Calculated properties

deformation-type (intrinsic) stacking fault on (111) in a random fcc Ir0.833Ru0.167 alloy, no segregation by r²SCAN (remark: rough) -> dilatation normal to the fault -0.02 Å
isolated neutral Al–Ti atom pair, lowest electronic state found, classical scattering, repulsive part of the potential, vs. center-of-mass energy by scalar-relativistic r2SCAN (remark: not checked against measurements) -> momentum-transfer cross section at 100 eV 3.16 Å², momentum-transfer cross section at 300 eV 1.75 Å², momentum-transfer cross section at 1000 eV 0.766 Å², momentum-transfer cross section at 3000 eV 0.340 Å²
cyclo[CH(O)CH2CH2CHCHCH2CH2CH] adsorbed on Rh(111) by optB88-vdW//rev-vdW-DF2 (remark: the same calculation in rev-vdW-DF2 missed its lab check) -> E_f [H2O(g)/CH4(g)/H2(g) reference] 6.86 eV
an isolated pair of neutral I and Pt atoms, lowest electronic state found, head-on collision, by centre-of-mass energy by scalar-relativistic LDA (remark: not checked against measurements; lacks spin-orbit coupling, which matters here) -> internuclear separation at closest approach for E = 1 eV 1.877 Å, internuclear separation at closest approach for E = 3 eV 1.821 Å, internuclear separation at closest approach for E = 10 eV 1.691 Å, internuclear separation at closest approach for E = 30 eV 1.508 Å, internuclear separation at closest approach for E = 100 eV 1.262 Å
amorphous In-Ga-Zn oxide (In:Ga:Zn = 1:2:1), In atom (neighbours O at 2.07, 2.14, 2.14, 2.21 and 2.31 Å; nearest metal Ga at 2.96 Å; 5.26 Å from the defect) at an O vacancy (charge +1; the missing O was bonded to 1 In, 2 Ga and 1 Zn; nearest metals Ga at 1.8 Å, In at 1.9 Å, Ga at 2.1 Å, Zn at 2.5 Å and Zn at 3.5 Å) by LAK on r2SCAN geometries (remark: not checked against measurements; a learned potential made the glass; the isotropic part lacks core polarization; this form is never the stable one in HSE06) -> ¹¹⁵In isotropic hyperfine coupling constant 103 MHz, A_min(¹¹⁵In) (hyperfine principal value of smallest magnitude) 100 MHz, ¹¹⁵In hyperfine coupling tensor principal component (intermediate in magnitude) 100 MHz, ¹¹⁵In HFCC (largest-magnitude principal component) 108 MHz
Ta_5/1T-HfS2 (monolayer), adsorbed without reacting with the surface by r2SCAN+rVV10 (remark: this method missed its lab check; the program warned about an electronic state) -> energy of the heaped or upright form less the flat-lying form -1.04 eV
a-Al2O3 with a surface OH coverage of 7.2 per nm², isopropoxodimethylaluminium adsorbed on a full inhibitor layer of bis(dimethylamino)dimethylsilane (bound by SiMe2(NMe2)2 + H* → SiC4H12N* + C2H7N; 1.8 per nm²), less one molecule per cell,, 1.11 nm² of surface per supercell by transition-state theory on r2SCAN+rVV10 (remark: not checked against measurements; one patch of a glass that a learned potential made; the slab has a lower form; with estimated vibrations) -> Arrhenius activation energy Ea,des for desorption of the intact molecule, T = 250 °C 2.36 eV, lg(A/s⁻¹) for desorption of the undissociated molecule, T = 250 °C 20.6, log10 of the molecular desorption rate constant in s⁻¹ at 150 °C -7.5, log10 of the molecular desorption rate constant in s⁻¹ at 250 °C -2.1, log10 of the molecular desorption rate constant in s⁻¹ at 350 °C 1.5
the reaction RhCl(CO)2* + AlI2* → Rh(CO)2* + AlClI2* on Al/Rh-terminated RhAl(110) by RPBE//rev-vdW-DF2 (remark: this method puts whole depositions too far uphill; a pose with a barely broken bond is lower) -> reaction energy with each species adsorbed separately -0.73 eV
Si4O5N2 with an amorphous structure, one Kr atom, most stable site in a single supercell, center 3.17 Å from the nearest unperturbed host atom, shortest guest–host distance d(Kr–O) = 3.21 Å, static by r2SCAN+rVV10 (remark: a learned potential made the glass) -> highest harmonic frequency from the guest-only partial Hessian 90 cm-1, 2nd highest harmonic vibrational wavenumber of the guest in the rigid glass 50 cm-1, 3rd highest guest harmonic frequency in the frozen-host approximation 30 cm-1
orthorhombic TiRuSi in Ima2, #46, r2SCAN-optimized geometry with lattice parameters c < a < b by PBEsol + Boltzmann transport with a constant mean free path (remark: not checked against measurements) -> Δρ⊥/ρ0 (orbital, averaged over three axes, Bλ = 100 T·nm) 1.7 %, Δρ⊥/ρ0 (orbital, averaged over three axes, Bλ = 1000 T·nm) 42 %, orbital LMR at B × MFP = 100 T nm (mean of three axes) 0.67 %, orbital LMR at B × MFP = 1000 T nm (mean of three axes) 14 %
an extra Zn atom in organosilicate glass (SiCOH) with one methyl group to three Si, charge +1, mean over cells' lowest sites by r²SCAN (remark: the glass is a bond-switching model) -> electrons lost by Zn according to Bader charge analysis 0.80 e, N↑ − N↓ 1 Bohr magnetons
freestanding Hf0.5Zr0.5O2 membrane with (-111) faces and 3 cation layers, derived from the monoclinic P21/c polymorph, 44 Å² in-plane cell with alternate Hf and Zr layers, 4 O replaced by 4 × 2 F at each of the two surfaces by HSE06 on r2SCAN+rVV10 geometries (remark: not checked against measurements) -> surface energy per unit area (mean of both faces, relative to the crystal and free HF and H2O at 0 K) -1.00 J/m2, energy measured from bulk monoclinic (P21/c) and reservoirs of free HF and H2O at 0 K -458.5 meV per cation, energy of the exchange reaction between the bare film and HF, evolving H2O, per O replaced by 2 F (negative if exothermic) -1.431 eV, magnitude of the vacuum potential step across the slab 0.02 eV, ionization energy shift with respect to the bare film (referenced to the bulk band edge, average of both faces) 2.76 eV
the Si vacancy on Si-terminated CsCl-type RuSi(210), ideal cut, lowest-energy termination by GGA-PBEsol (remark: not checked against measurements; this ideal face wouldn't be stable in equilibrium) -> effective formation energy E_f,eff at T = 300 °C, referenced to the stoichiometric bulk 0.34 eV
the reaction Al(CH3CH(CH2)CH3)2* → Al(CH3CH(CH2)CH3)* + CH3CH(CH2)CH3* on Al-terminated γ-TiAl(110) by r2SCAN+rVV10//rev-vdW-DF2 (remark: the same calculation in rev-vdW-DF2 missed its lab check; no saddle, as the path falls straight to the products; the slab's lower magnetic state isn't used) -> barrier along the proposed path, relative to the adsorbed reactant 0.02 eV
gas-phase reaction Ge(NH2)(NMe2)3 → Ge(NH2)(NMe2)2 + NMe2 by a collision-limit estimate on ωB97M-V//PBE0-D3(BJ) (remark: not checked against measurements) -> log10 of an upper bound on the high-pressure rate constant in s⁻¹ at 200 °C -13.1, log10 of an upper bound on the high-pressure rate constant in s⁻¹ at 300 °C -7.2, log10 of an upper bound on the high-pressure rate constant in s⁻¹ at 400 °C -3.1
baddeleyite-type hafnium oxide, Cu-for-Hf substitution (Cu(Hf)), overall spin moment 2 μB when the defect charge is -1, 1 μB when it is -2, metastable arrangement when it is -2 by HISS (remark: the spin is unsure; the host also self-traps holes; from an extrapolated curve; such barriers missed their lab check, and real ones can be far lower) -> Eb,p (classical, CC diagram, q = -2 before capture) 0.25 eV
amorphous In-Ga-Zn-O (In:Ga:Zn = 3:2:1), O atom (of those within 4 Å) whose 1s level changes most at an O vacancy holding one H (charge -1; with two electrons trapped on metals) by r2SCAN ΔSCF (remark: not checked against measurements; a learned potential made the glass; without the cell's charged background, about 0.2 eV higher per unit of positive charge; most sites may ionize in a larger cell; some sites include a lasting rearrangement of the glass; most sites are probably less stable than at charge +1) -> mean O 1s binding energy of 6 sites minus that of all O atoms in the defect-free film -0.44 eV, O 1s core-level shift (CLS) from the mean O 1s BE of the defect-free film, minimum across 6 sites -0.77 eV, O 1s BE shift vs. the defect-free film's O mean (highest of 6 sites) 0.15 eV
the reaction Al(acac)(CH3)2* → Al(CH3)2* + acac* on Al/Ir-terminated IrAl(110), acac: acetylacetonate by RPBE//rev-vdW-DF2 (remark: the saddle has no imaginary mode on a rigid slab; the barrier may be far too high, as the path may not begin at the reactant's lowest pose; DFT didn't follow the whole path) -> energy of the activated complex relative to the reactant in the gas phase 1.71 eV
rutile SnO2 in P42/mnm, Ga on Sn's site next to a vacancy of O, in its lowest form at each charge by HSE (remark: not checked against measurements) -> relaxation volume ΔV_rel of the +1 charge state, Fermi energy at the valence band edge -3.4 Å3, relaxation volume at charge +1, Fermi level at the bottom of the conduction band 5.4 Å3, slope of defect formation energy vs. (001) biaxial tensile strain, charge state +1, Fermi level at VBM 74 meV/%, dE_f/dε (uniaxial stress ∥ [100], tensile ε > 0, q = +1, EF = E_VBM) 15 meV/%
CuAl2 in I4/mcm, Co on Cu's site, rich limits set by the pure elements or spontaneous vacancies, ignoring other compounds by r²SCAN (remark: not checked against measurements) -> heat of solution of bulk cobalt at the Cu-rich limit -0.53 eV, heat of solution of bulk cobalt at the Al-rich limit -1.01 eV
gaseous Pt(C2H4)(CO)2, name: dicarbonyl(ethylene)platinum by PBE0-D3(BJ)//ωB97X-D3(BJ) (remark: not checked against measurements) -> vertical ionization energy 9.20 eV, adiabatic ionisation potential (AIP) 8.43 eV, vertical electron affinity 0.33 eV, EA_ad 0.51 eV, vertical detachment energy of the anion 0.54 eV
Bi single atom on free-standing 1L 1T-PtSe2 with one V_Pt by RPBE on r2SCAN+rVV10 geometries (remark: the same calculation in r2SCAN+rVV10 missed its lab check) -> transition-state energy relative to the isolated atom, for passage through the sheet 0.01 eV, ΔETS for passing through the sheet (ref. adatom on pristine sheet) 0.23 eV
Br-substituted a-InGaZnO4 (initially bare, 1.7 O nm⁻² replaced, 2 Br for each), reaction O(surface) + 2 HBr(g) → 2 Br(surface) + H2O(g), periodic surface cell, 1.16 nm² in area by rev-vdW-DF2//r2SCAN+rVV10 (remark: not checked against measurements; one patch of a glass that a learned potential made) -> mean ΔE_rxn from zero up to this coverage -2.86 eV, mean ΔE_rxn from 0.9 nm⁻² up to this coverage -2.66 eV
isolated neutral Mg–Ca atom pair, lowest-energy electronic solution found, vs. two non-interacting atoms by scalar-relativistic r2SCAN (remark: not checked against measurements) -> pair potential V(r) at r = 0.9 Å 103.4 eV, pair potential V(r) at r = 1 Å 73.61 eV, pair potential V(r) at r = 1.1 Å 51.54 eV, pair potential V(r) at r = 1.2 Å 35.62 eV, pair potential V(r) at r = 1.3 Å 24.68 eV, pair potential V(r) at r = 1.4 Å 17.44 eV